Simulation summary

DFT (r2SCAN) gives Hf2Ni2Sn (P42/mnm) an energy width of the hyperbolic regime of 0.00 eV, a chroma C* of 3, a CIELAB lightness of 79, a redness (a*) of 2, a b* color value (+ yellow, − blue) of 3 and a lowest of the three principal plasma energies of 2.18 eV.
DFT (r2SCAN) predicts that CuAgSiTe₃ (Cc, monoclinic) has a calculated bandgap energy of 0.51 eV.
DFT (r2SCAN) predicts that MoO₂Cl₂ (molybdenum dichloride dioxide) (Cc, monoclinic) has a calculated EP at the smallest direct gap of 0.05 eV.
at 0 K, r²SCAN gives Ta₈Ag₇NaO₂₄ (R3, rhombohedral) a largest component of the clamped Pockels tensor of 134.50 pm/V, a clamped (n³r)_max of 1837.4 pm/V and a largest clamped electro-optic figure of merit n³r/ε with ε along the field of 3.23 pm/V.
DFT (r2SCAN) gives the (011) face of Al₂Pt₃NbTi₂Ge (Imm2, orthorhombic) a specific surface energy of 1.95 J/m².
DFT (r2SCAN) predicts that ZnHgSi₂As₄ (Pc, monoclinic) (gap: own, wavelength: 1064, thickness: 500) has a calculated optical absorption edge minus bandgap of 0.17 eV, a calculated EP at the smallest direct gap of 4.55 eV, a n at 1064 nm of 3.54 and a birefringence Δn at 1064 nm of 0.059.
MPB, on r²SCAN with the gap of HSE06 predicts that SnWO₄ (tin tungstate) (C2/c, monoclinic) has a smallest distance between the centers of two waveguides for 450 nm light of 516 nm.
strained cells' stresses (r²SCAN+rVV10) predicts that AuS (P21/c) (temperature: 600, bands: hse06, carriers: holes, doping: 19) has a P-wave modulus (AMSET input) of 60 GPa.
DFT (r2SCAN) gives BeTi₂B₃ (Imm2, orthorhombic) a volumetric mass density of 4.19 g/cc, an energy relative to competing phases of 48 meV atom⁻¹, a cohesive energy Ec of 6.14 eV per atom and a total density of states (TDOS) at EF of 0.27 per eV per atom.
DFT (r2SCAN) gives Co₄YB (P6/mmm, hexagonal) a formation energy of -0.21 eV per atom.
r²SCANh, of the electrons alone, at long wavelengths gives W₃Tm₂O₁₂ (Pba2, orthorhombic) a refractive index n of 1.742 and a birefringence of 0.040.
r²SCAN+rVV10 gives PbSi₂O₆ (P-31m, trigonal) a net magnetization of 0.00 μ_B/atom.
hybrid DFT (HSE06) predicts that Tm₄B₆O₁₅ (C2/c, monoclinic) (remark: 4f levels left out) has a calculated direct band gap of 7.64 eV and a calculated band gap including spin-orbit coupling of 7.48 eV.
DFT (r2SCAN) gives the (0001) face of InOs₃Y₂ (R-3m, rhombohedral) a WF of 3.25 eV.
DFT (r2SCAN) predicts that the (110) face of Ba₃TeO₆ (barium orthotellurate) (P-1, triclinic) has a specific surface energy of 0.96 J/m².
Ziman's formula (on r²SCAN's electron-phonon coupling, with PBEsol's spin-orbit correction) predicts that TaHfN (P4/nmm, tetragonal) has a phonon-limited TCR at room temperature (r2SCAN, including any SOC correction) of 0.393 % per K.